DFT results

Molybdenum at the tungsten position (next to 2 S and 4 Se) in W3ReSSe7 in P1, no. 1 (1-in-6 replacement) was studied in HSE06+D3(BJ) (remark: doubtful: the cells may differ in a second way, such as a distortion that only some of them made, so their differences needn't come from the stated change), where its density of states within about 0.4 eV of the Fermi energy equals 0.125 states/eV per atom. Hf3AlN in Cmcm, no. 63 was studied in N12, where its density of states within about 0.4 eV of the Fermi energy equals 0.490 states/eV per atom. Within LAK, a neutral Mg vacancy (site 1 of 4) in Mg7CuO8 in P4/mmm (32-atom cell) (remark: doubtful: a missing or small moment may come from starting with too little spin, or none) is found to have a density of states within about 0.4 eV of the Fermi energy of 0.032 states/eV per atom. Titanium at the molybdenum position in A15 Mo3Al in Pm-3n, no. 223 (1-in-24 replacement) was studied in PBEsol, where its density of states within about 0.4 eV of the Fermi energy equals 0.429 states/eV per atom. Within PBEsol, calcium at the strontium position in SrPtCu4 in P-6m2, no. 187 (1-in-6 replacement) is found to have a density of states within about 0.4 eV of the Fermi energy of 0.288 states/eV per atom. Lanthanum at the yttrium position in YRu2CP in C2/c, no. 15 (1-in-6 replacement) was studied in r²SCAN+SOC, where its density of states within about 0.4 eV of the Fermi energy equals 0.351 states/eV per atom. A neutral Rh vacancy in Ru4Rh3 in P63/m (28-atom cell) was studied in HSE06, where its density of states within about 0.4 eV of the Fermi energy equals 0.779 states/eV per atom. In4AlGaAs2Sb4 in C222, no. 21 was studied in r2SCAN, where its density of states within about 0.4 eV of the Fermi energy equals 0.389 states/eV per atom. V2Te3 in R-3c, no. 167 was studied in r²SCAN+D3(BJ)-ATM, where its density of states within about 0.4 eV of the Fermi energy equals 0.726 states/eV per atom and its maximum local spin moment equals 2.165 μ_B. Within HSE06, a neutral tungsten vacancy (next to 10 Si) in W3Mo2GeSi9 in Fmm2, no. 42 (45 atoms/cell) is found to have a density of states within about 0.4 eV of the Fermi energy of 0.082 states/eV per atom. Within r2SCAN, titanium at the hafnium position in Hf2FeIr in Fm-3m, no. 225 (1-in-16 replacement) (remark: doubtful) is found to have a density of states within about 0.4 eV of the Fermi energy of 0.431 states/eV per atom, a near-E_F spin polarization of 42.21 %, a net spin magnetization integrated over the cell of 7.87 μ_B and a maximum local spin moment of 1.794 μ_B. Ca2La3Sn3 in P63/mcm, no. 193 was studied in PBEsol, where its density of states within about 0.4 eV of the Fermi energy equals 0.621 states/eV per atom. Within r2SCAN, titanium at the yttrium position in YSc4Hf in Amm2, no. 38 (1-in-6 replacement) is found to have a density of states within about 0.4 eV of the Fermi energy of 1.440 states/eV per atom. Antimony at the tellurium position (site 3 of 5) in triclinic IrTe2 (1-in-30 replacement) was studied in LDA, where its density of states within about 0.4 eV of the Fermi energy equals 0.457 states/eV per atom. Within BEEF-vdW, a neutral zirconium-on-germanium antisite (site 1 of 3) in ZrNi6Ge6 in P-31m, no. 162 (39 atoms/cell) is found to have a density of states within about 0.4 eV of the Fermi energy of 0.612 states/eV per atom. Within HSE12s, a neutral gold vacancy in Ca2AuAg in Fm-3m, no. 225 (32 atoms/cell) is found to have a density of states within about 0.4 eV of the Fermi energy of 0.571 states/eV per atom.